Ta2Sb2S7 (space group Imm2) was studied in r2SCAN+rVV10, where its electron density of states mass equals 0.69 m_e, its effective density of conduction states at 300 K equals 1.4e+19 per cm³, its distance to the next conduction band equals 0.94 eV, its hole mass equals 1.8 m_e, its hole density of states mass equals 3.1 m_e and its effective density of valence states at 300 K equals 1.4e+20 per cm³.

Within r²SCAN, Cs2Mg(H2P2O7)2·2H2O (space group P-1) is found to have an electron density of states mass of 0.50 m_e, an effective density of conduction states at 300 K of 9e+18 per cm³, a distance to the next conduction band of 1.60 eV, a hole mass of 45 m_e, a hole density of states mass of 23 m_e and an effective density of valence states at 300 K of 2.8e+21 per cm³.

InNaFr2Cl6 (space group Fm-3m) was studied in r2SCAN+rVV10, where its electron density of states mass equals 0.46 m_e, its effective density of conduction states at 300 K equals 7.9e+18 per cm³, its distance to the next conduction band equals 2.78 eV, its hole mass equals 2.7 m_e, its hole density of states mass equals 9.5 m_e and its effective density of valence states at 300 K equals 7.4e+20 per cm³.

NaAu(CN3S2)2·3H2O (space group P-1) was studied in r2SCAN+rVV10, where its electron density of states mass equals 4.6 m_e, its effective density of conduction states at 300 K equals 2.4e+20 per cm³, its distance to the next conduction band equals 0.04 eV, its hole mass equals 7.5 m_e, its hole density of states mass equals 7.7 m_e and its effective density of valence states at 300 K equals 5.4e+20 per cm³.

Within r2SCAN+U, TlU2O6 (space group Imma) is found to have an electron density of states mass of 15 m_e, an effective density of conduction states at 300 K of 1.4e+21 per cm³, a distance to the next conduction band of its spin of 0.00 eV, a hole density of states mass of 28 m_e, an effective density of valence states at 300 K of 3.7e+21 per cm³ and a distance to the next valence band of its spin of 0.99 eV.

Within r2SCAN+rVV10, InCdBr3 (space group Pnma) is found to have an electron density of states mass of 1.7 m_e, an effective density of conduction states at 300 K of 5.7e+19 per cm³, a distance to the next conduction band of 0.00 eV, a hole mass of 1.3 m_e, a hole density of states mass of 2.3 m_e and an effective density of valence states at 300 K of 8.5e+19 per cm³.

Within r2SCAN+rVV10, Bi2MgYbRb2 (space group P-4m2) is found to have an electron density of states mass of 0.50 m_e, an effective density of conduction states at 300 K of 8.8e+18 per cm³, a distance to the next conduction band of 0.59 eV and a distance to the next valence band of 0.00 eV.

GaRb3Se3 (space group C2/m) was studied in r2SCAN+rVV10, where its electron density of states mass equals 0.29 m_e, its effective density of conduction states at 300 K equals 3.9e+18 per cm³, its distance to the next conduction band equals 0.77 eV, its hole mass equals 3.6 m_e, its hole density of states mass equals 3.1 m_e and its effective density of valence states at 300 K equals 1.4e+20 per cm³.

Within r²SCAN, InPaB2O6 (space group C2/c) is found to have an electron density of states mass of 45 m_e, an effective density of conduction states at 300 K of 7.5e+21 per cm³, a distance to the next conduction band of 0.00 eV, a hole mass of 2.0 m_e, a hole density of states mass of 2.1 m_e and an effective density of valence states at 300 K of 7.4e+19 per cm³.

Within r2SCAN+rVV10, Fr4PoS (space group P4/mmm) is found to have an electron density of states mass of 0.26 m_e, an effective density of conduction states at 300 K of 3.4e+18 per cm³, a distance to the next conduction band of 1.00 eV, a hole mass of 2.6 m_e, a hole density of states mass of 4.6 m_e and an effective density of valence states at 300 K of 2.5e+20 per cm³.

Within r2SCAN+rVV10, TlK2CsCl4 (space group P2/m) is found to have an electron density of states mass of 0.74 m_e, an effective density of conduction states at 300 K of 1.6e+19 per cm³, a distance to the next conduction band of 0.84 eV, a hole mass of 3.6 m_e, a hole density of states mass of 4.4 m_e and an effective density of valence states at 300 K of 2.3e+20 per cm³.

Within r2SCAN+rVV10, C12H24N2O6S2V (space group P1) is found to have an electron density of states mass of 17 m_e, an effective density of conduction states at 300 K of 1.8e+21 per cm³, a distance to the next conduction band of its spin of 0.20 eV, a distance to the conduction bottom of the other spin of 0.44 eV, a hole density of states mass of 16 m_e and an effective density of valence states at 300 K of 1.6e+21 per cm³.

C8H12O2 (space group P21/c) was studied in r2SCAN+rVV10, where its electron density of states mass equals 0.90 m_e, its effective density of conduction states at 300 K equals 2.1e+19 per cm³, its distance to the next conduction band equals 0.39 eV, its hole mass equals 4.6 m_e, its hole density of states mass equals 5.2 m_e and its effective density of valence states at 300 K equals 3e+20 per cm³.

MnCs3H5 (space group I4/mcm) was studied in r²SCAN, where its electron density of states mass equals 8.4 m_e, its effective density of conduction states at 300 K equals 6.2e+20 per cm³, its distance to the next conduction band of its spin equals 0.00 eV, its hole mass equals 0.89 m_e, its hole density of states mass equals 0.85 m_e and its effective density of valence states at 300 K equals 2e+19 per cm³.

CuAg2Br4 (space group I-42m) was studied in r2SCAN+rVV10, where its electron density of states mass equals 9.0 m_e, its effective density of conduction states at 300 K equals 6.7e+20 per cm³, its distance to the next conduction band of its spin equals 1.89 eV, its hole mass equals 1.1 m_e, its hole density of states mass equals 1.0 m_e and its effective density of valence states at 300 K equals 2.6e+19 per cm³.

ZnB2S4O16 (space group P21/c) was studied in r²SCAN, where its electron density of states mass equals 0.75 m_e, its effective density of conduction states at 300 K equals 1.6e+19 per cm³, its distance to the next conduction band equals 0.92 eV, its hole mass equals 11 m_e, its hole density of states mass equals 10 m_e and its effective density of valence states at 300 K equals 8.3e+20 per cm³.

Within r²SCAN, TlNbP2O8 (space group C2/m) is found to have an electron density of states mass of 2.4 m_e, an effective density of conduction states at 300 K of 9.5e+19 per cm³, a distance to the next conduction band of 0.12 eV, a hole mass of 4.9 m_e, a hole density of states mass of 9.1 m_e and an effective density of valence states at 300 K of 6.9e+20 per cm³.

ZnSr2O2Br2 (space group I4/mmm) was studied in r2SCAN+rVV10, where its electron density of states mass equals 0.40 m_e, its effective density of conduction states at 300 K equals 6.2e+18 per cm³, its distance to the next conduction band equals 1.09 eV, its hole mass equals 0.74 m_e, its hole density of states mass equals 1.9 m_e and its effective density of valence states at 300 K equals 6.4e+19 per cm³.

C14H10Li2O6 (space group P21/c) was studied in r2SCAN+rVV10, where its electron density of states mass equals 4.8 m_e, its effective density of conduction states at 300 K equals 2.7e+20 per cm³, its distance to the next conduction band equals 0.00 eV, its hole mass equals 5.9 m_e, its hole density of states mass equals 9.8 m_e and its effective density of valence states at 300 K equals 7.7e+20 per cm³.

NbNiMg30O32 (space group P4/mmm) was studied in r2SCAN+U, where its electron density of states mass equals 12 m_e, its effective density of conduction states at 300 K equals 1e+21 per cm³, its distance to the next conduction band of its spin equals 0.04 eV, its distance to the conduction bottom of the other spin equals 0.74 eV, its hole density of states mass equals 21 m_e and its effective density of valence states at 300 K equals 2.5e+21 per cm³.

C24H16N2 (space group Cm) was studied in r2SCAN+rVV10, where its electron density of states mass equals 9.5 m_e, its effective density of conduction states at 300 K equals 7.4e+20 per cm³, its distance to the next conduction band equals 0.00 eV, its hole density of states mass equals 22 m_e, its effective density of valence states at 300 K equals 2.5e+21 per cm³ and its distance to the next valence band equals 0.06 eV.

Within r2SCAN+U, Mn2MgPbF8 (space group Cmmm) is found to have an electron density of states mass of 1.6 m_e, an effective density of conduction states at 300 K of 5e+19 per cm³, a distance to the next conduction band of its spin of 1.42 eV, a hole mass of 6.5 m_e, a hole density of states mass of 14 m_e and an effective density of valence states at 300 K of 1.3e+21 per cm³.

Within r2SCAN+rVV10, Pb3SrS4 (space group Cmmm) is found to have an electron density of states mass of 0.35 m_e, an effective density of conduction states at 300 K of 5.2e+18 per cm³, a distance to the next conduction band of 0.26 eV, a hole mass of 0.18 m_e, a hole density of states mass of 0.21 m_e and an effective density of valence states at 300 K of 2.4e+18 per cm³.

Tl6SnBr8 (space group R-3) was studied in r2SCAN+rVV10, where its electron density of states mass equals 2.5 m_e, its effective density of conduction states at 300 K equals 9.8e+19 per cm³, its distance to the next conduction band equals 0.04 eV, its hole mass equals 3.5 m_e, its hole density of states mass equals 7.5 m_e and its effective density of valence states at 300 K equals 5.2e+20 per cm³.